Calculated properties

F7 K1 V1 Zn1 (Cmcm) was studied in PBE+U, where its lattice parameter along the a axis equals 6.411 Å, its b equals 10.60 Å and its cell parameter along the c axis equals 7.941 Å.

Within r²SCAN, Nb1 O8 Sc1 Ta1 Y1 (P2) (ε_[001] = -1.2%, uniaxial) is found to have a lattice parameter along the a axis of 5.011 Å, a b of 5.668 Å, a cell parameter along the c axis of 5.120 Å, a mass density of 6.126 g/cc, a mean nearest-neighbor separation of 1.957 Å and a minimum first-shell coordination distance d_min of O of 1.869 Å.

Within GGA-PBE, Sc2InN3 (Immm) (-2% uniaxial strain along [010]) is found to have a lattice parameter along the a axis of 3.271 Å, a b of 4.497 Å, a cell parameter along the c axis of 9.750 Å, a mass density of 5.714 g/cc, a mean nearest-neighbor separation of 2.238 Å and a minimum first-shell coordination distance d_min of In of 2.248 Å.

Ru2GeSi (P21) (-2% biaxial strain in the (001) plane) was studied in GGA-PBEsol, where its lattice parameter along the a axis equals 4.657 Å, its b equals 4.665 Å, its cell parameter along the c axis equals 4.886 Å, its mass density equals 9.476 g/cc, its mean nearest-neighbor separation equals 2.396 Å and its minimum first-shell coordination distance d_min of Ge equals 2.415 Å.

Ti3VO8 (Cmmm) (+2.4% biaxial strain in the (100) plane) was studied in GGA-PBEsol, where its lattice parameter along the a axis equals 6.405 Å, its b equals 6.650 Å, its cell parameter along the c axis equals 5.968 Å, its mass density equals 4.214 g/cc, its mean nearest-neighbor separation equals 1.944 Å and its minimum first-shell coordination distance d_min of Ti equals 1.949 Å.

Fe16 Si7 V6 (Fm3̄m) was studied in GGA-PBE, where its lattice parameter along the a axis equals 11.06 Å.

HfZr3Nb2N6 (P3m1) (-0.5% biaxial strain in the (0001) plane) was studied in GGA-PBEsol, where its lattice parameter along the a axis equals 3.163 Å, its cell parameter along the c axis equals 15.54 Å, its mass density equals 8.904 g/cc, its mean nearest-neighbor separation equals 2.229 Å, its minimum first-shell coordination distance d_min of Hf equals 2.226 Å and its maximum first-shell bond length around hafnium equals 2.228 Å.

Within rev-vdW-DF2, Ge1 Sb2 Se1 Te3 (Cm) (-1% isotropic strain within the (010) plane) is found to have a lattice parameter along the a axis of 27.01 Å, a b of 4.241 Å, a cell parameter along the c axis of 7.223 Å, a mass density of 6.266 g/cc, a mean nearest-neighbor separation of 2.898 Å and a minimum first-shell coordination distance d_min of Te of 2.850 Å.